hydroxylated α-cristobalite SiO2(101) (single silanols, 4.9 OH/nm²), C atom (in C5H13O2Si; bonded to 3 H and C) of the adsorbed product of the step O-H* + Si(nPr)(OMe)3 → O-Si(nPr)(OMe)2* + MeOH, areal coverage of 0.61 per square nanometer by r2SCAN ΔSCF on r2SCAN+rVV10 geometries (remark: not checked against measurements; the product may have lower forms) -> core-level C 1s binding-energy shift (relative to C bonded to 3 H and C in gaseous Si(nPr)(OMe)3) -0.22 eV, initial-state part of the C 1s shift (relative to C bonded to 3 H and C in gaseous Si(nPr)(OMe)3) 0.54 eV, final-state (screening) part of the C 1s shift (relative to C bonded to 3 H and C in gaseous Si(nPr)(OMe)3) -0.76 eV
TiSi2(001) (Strukturbericht C54, clean surface), C atom (bonded to 3 H and Si; one of 4 alike) of intact adsorbed SiMe3(NHSiMe3), areal coverage of 0.64 per square nanometer by RPBE ΔSCF on r2SCAN+rVV10 geometries (remark: not checked against measurements; the thin slab distorts; the surface is metastable, as it has a lower form; a bond of the surface opens; the hole is probably overscreened in this small cell) -> core-level C 1s binding-energy shift (relative to C bonded to 3 H and Si in gaseous SiMe3(NHSiMe3), after adding the adsorbate-free surface's work function) -0.84 eV
Ru(0001) with one hcp-bound O atom per four top-layer Ru atoms (2×2 periodicity), C atom (bonded to 2 H and 2 C; 1.9 Å above the adsorbate-free surface's top heavy atom) of intact adsorbed butanal, areal coverage of 0.99 per square nanometer by RPBE ΔSCF on r2SCAN+rVV10 geometries (remark: not checked against measurements) -> core-level C 1s binding-energy shift (relative to C bonded to 2 H and 2 C in gaseous butanal, 1.50 and 1.52 Å from its heavy neighbours, after adding the adsorbate-free surface's work function) -1.74 eV
bare (110)-oriented molybdenum surface, C atom (bonded to 3 H and Hf, and to 3 Mo of the surface) of intact adsorbed HfCp2Me2, areal coverage of 0.89 per square nanometer by RPBE ΔSCF on r2SCAN+rVV10 geometries (remark: not checked against measurements; partly dissociated, with a bond stretched by over 18%; at best metastable, as a reacted form is lower) -> core-level C 1s binding-energy shift (relative to C bonded to 3 H and Hf in gaseous HfCp2Me2, after adding the adsorbate-free surface's work function) 0.97 eV
nitrided SiO2 film on the polar 4H-SiC surfaces, C atom (bonded to 4 Si at 1.74 to 1.85 Å; 2.2 Å from the defect's centre; 1.8 Å into the 4H-SiC from the interface at the Si face (0001) of 4H-SiC) at a C dangling bond (backed by three Si, a C adatom over a second-layer C) (charge 0; spin moment 1 μB; 0.4 Å into the amorphous SiO2 from the interface at the Si face (0001) of 4H-SiC) in a stack by r2SCAN ΔSCF on HSE06 geometries (remark: atoms' shifts narrowly missed their lab check; one small model of the interface; the mean of any spin-split line) -> C 1s chemical shift relative to the same atom in the absence of the defect 0.26 eV
Si(100)-2×1 surface saturated with H–Si–Si–NH2 dimers, all oriented the same way within a row, C atom (bonded to H and 2 C; one of 3 alike) of intact adsorbed MgCp2, areal coverage of 0.85 per square nanometer by r2SCAN ΔSCF on r2SCAN+rVV10 geometries (remark: not checked against measurements; partly dissociated, with a bond stretched by over 18%) -> carbon 1s core-electron binding energy shift (ΔCEBE) relative to the C site bonded to H, 2 C and Mg in a free magnesocene molecule -2.84 eV, initial-state part of the C 1s shift (relative to C bonded to H, 2 C and Mg in gaseous MgCp2) -1.38 eV, final-state (screening) part of the C 1s shift (relative to C bonded to H, 2 C and Mg in gaseous MgCp2) -1.46 eV
bare Cu(111), C atom (in C2H5Zn; bonded to 3 H and C) of reacted ZnEt2 (split into C2H5Zn (on Cu) and C2H5 (on Cu)), coverage 0.67 per nm² by RPBE ΔSCF on r2SCAN+rVV10 geometries (remark: not checked against measurements; other products may be lower) -> ΔEB(C 1s) relative to C bonded to 3 H and C in ZnEt2(g), after adding the adsorbate-free surface's work function Φ -1.30 eV
bare (111)-oriented aluminum surface, C atom (bonded to 3 H and Al; one of 2 alike) of intact adsorbed AlMe2Cl, areal coverage of 0.91 per square nanometer by RPBE ΔSCF on r2SCAN+rVV10 geometries (remark: not checked against measurements) -> shift in C 1s binding energy from that of C bonded to 3 H and Al in gas-phase dimethylaluminum chloride (DMAC), after adding the surface's pre-adsorption work function -2.55 eV
pristine surface of amorphous InGaZnO4, C atom (bonded to 3 H and Al; C-Al 1.95 Å) of intact adsorbed AlMe3, areal coverage of 0.86 per square nanometer by HSE06 ΔSCF on r2SCAN+rVV10 geometries (remark: not checked against measurements; one small patch, and a learned potential made the glass; at best metastable, as a reacted form is lower) -> chemical shift of the carbon 1s binding energy relative to carbon bound to 3 H and Al in vapour-phase trimethylaluminium -0.48 eV
hydroxyl-covered monoclinic HfO2(-111) with OH densities of 2.3 nm⁻² (terminal) and 2.3 nm⁻² (bridging), C atom (in C3H5O2; bonded to 2 H and 2 C) of reacted EtCOOH (split into C3H5O2 (on Hf) and H (on O)), areal coverage of 0.76 per square nanometer by PBEsol ΔSCF on r2SCAN+rVV10 geometries (remark: not checked against measurements; other products may be lower) -> core-level C 1s binding-energy shift (relative to C bonded to 2 H and 2 C in gaseous EtCOOH) -0.90 eV
hydroxylated α-Al2O3(0001) (15.3 bridging OH/nm²), C atom (in C3H9Al, which has no bond to the surface; bonded to 3 H and Al; one of 3 alike) of the adsorbed product of the step O-SiMe3* + Al2Me6 → O-Al2Me5* + SiMe4 (earlier: SiMe3(NMe2) binds at O-H and loses NMe2 as HNMe2), areal coverage of 0.73 per square nanometer by HSE06 ΔSCF on r2SCAN+rVV10 geometries (remark: not checked against measurements; the product may have lower forms) -> core-level C 1s binding-energy shift (relative to C bonded to 3 H and Al in gaseous Al2Me6) -1.69 eV
bare Ge(100), with buckled dimers (p(2×2)), C atom (bonded to H and 2 C) of intact adsorbed acetylacetone (enol), coverage 0.78 per nm² by HSE06 ΔSCF on r2SCAN+rVV10 geometries (remark: not checked against measurements) -> C 1s binding energy shift relative to C bonded to H and 2 C in gas-phase acetylacetone -1.66 eV
β-Si3N4(0001) with 6.0 NH2 and 6.0 NH per nm², C atom (in C2H6In; bonded to 3 H and In; one of 2 alike) of the adsorbed product of the step N-H* + InMe3 → N-InMe2* + CH4, coverage 0.67 per nm² by HSE06 ΔSCF on r2SCAN+rVV10 geometries (remark: not checked against measurements; the product may have lower forms) -> C 1s core-level shift (CLS) referenced to C with 3 H and one In as bonded neighbors in the free TMIn molecule -2.04 eV
distorted form of the adsorbate-free c-TaN(100) surface, C atom (bonded to H and 2 O, and to N of the surface) of intact adsorbed HCOOH, areal coverage of 0.65 per square nanometer by r2SCAN ΔSCF on r2SCAN+rVV10 geometries (remark: not checked against measurements; the thin slab distorts; the surface is metastable, as it has a lower form; the slab is probably too thin, so it may be 0.4 eV off; at best metastable, as a reacted form is lower) -> C 1s XPS chemical shift with respect to C bound to H and 2 O in gas-phase HCOOH, aligned to the vacuum level by adding the adsorbate-free surface's work function -3.67 eV, initial-state part of the C 1s shift (relative to C bonded to H and 2 O in gaseous HCOOH, after adding the adsorbate-free surface's work function) 0.06 eV, final-state (screening) part of the C 1s shift (relative to C bonded to H and 2 O in gaseous HCOOH, after adding the adsorbate-free surface's work function) -3.73 eV
clean NiAl(110) surface, C atom (bonded to 3 H and Al) of intact adsorbed AlMeCl2, areal coverage of 1.08 per square nanometer by r2SCAN ΔSCF on r2SCAN+rVV10 geometries (remark: not checked against measurements) -> core-level C 1s binding-energy shift (relative to C bonded to 3 H and Al in gaseous AlMeCl2, after adding the adsorbate-free surface's work function) -2.49 eV, initial-state part of the C 1s shift (relative to C bonded to 3 H and Al in gaseous AlMeCl2, after adding the adsorbate-free surface's work function) -0.60 eV, final-state (screening) part of the C 1s shift (relative to C bonded to 3 H and Al in gaseous AlMeCl2, after adding the adsorbate-free surface's work function) -1.89 eV
clean RuAl(110) surface, C atom (in C6H15O3Si; bonded to 2 H, O and C; one of 3 alike) of reacted Si(OEt)4 (split into C6H15O3Si (on Al and Ru) and C2H5O (on Al and Ru)), areal coverage of 1.00 per square nanometer by PBEsol ΔSCF on r2SCAN+rVV10 geometries (remark: not checked against measurements; other products may be lower) -> core-level C 1s binding-energy shift (relative to C bonded to 2 H, O and C in gaseous Si(OEt)4, after adding the adsorbate-free surface's work function) -0.61 eV